Calculated properties

Task: estimate the hybrid DFT (HSE06) result for chalcopyrite CuAlSe2 in I-42d (+1.5% uniaxial strain along [110]) (remark: without LO-TO splitting).
Answer: highest optical phonon frequency at Γ 365 cm-1

Q: What does SevenNet-l3i5 (machine-learned potential) give for Ta8Ir in I4/mmm (remark: without LO-TO splitting)?
A: The highest optical phonon frequency at Γ is 149 cm-1.